Compound	Space group	Case	Theory	Remark	Result
Ti4TaN4	I4/m	(100) surface, 10.0 Å film	PBEsol	-	density of electronic states g(E) within roughly 0.2 eV on either side of the Fermi level 0.559 states/eV per atom
HfNiAs2	#129	-	HISS	-	density of electronic states g(E) within roughly 0.2 eV on either side of the Fermi level 0.245 states/eV per atom
NiPdSrSb2	#129	(100) face, slab thickness = 9.0 Å	TASK	-	density of electronic states g(E) within roughly 0.2 eV on either side of the Fermi level 0.441 states/eV per atom
Au2La3Si4	#12	(010) face, slab thickness = 8.5 Å	r²SCAN	-	density of electronic states g(E) within roughly 0.2 eV on either side of the Fermi level 0.387 states/eV per atom
AlCuCo	#11	(100) face, slab thickness = 15.4 Å	r²SCAN	-	density of electronic states g(E) within roughly 0.2 eV on either side of the Fermi level 0.465 states/eV per atom; spin polarization around the Fermi energy -35.23 %; maximum site-projected spin moment 1.790 μ_B
Pt2RhRu5	#156	(11-20) face, slab thickness = 4.1 Å	PBEsol	-	density of electronic states g(E) within roughly 0.2 eV on either side of the Fermi level 1.726 states/eV per atom
SnCoIrSc	#216	(110) face, slab thickness = 4.4 Å	r²SCAN	doubtful	density of electronic states g(E) within roughly 0.2 eV on either side of the Fermi level 0.543 states/eV per atom
Mo3Nb2Ta	#65	-	HSE06	-	density of electronic states g(E) within roughly 0.2 eV on either side of the Fermi level 0.599 states/eV per atom
NbSn2	I4/mcm	(101) surface, 4.3 Å film	r²SCAN	-	density of electronic states g(E) within roughly 0.2 eV on either side of the Fermi level 0.697 states/eV per atom
YHf2N3	P-3m1	-	HSE06	-	density of electronic states g(E) within roughly 0.2 eV on either side of the Fermi level 0.204 states/eV per atom
AgW7	#65	(010) face, slab thickness = 8.9 Å	PBEsol	-	density of electronic states g(E) within roughly 0.2 eV on either side of the Fermi level 0.724 states/eV per atom
Nb3Cr	Fm-3m	(110) surface, 9.0 Å film	HSE06	-	density of electronic states g(E) within roughly 0.2 eV on either side of the Fermi level 0.883 states/eV per atom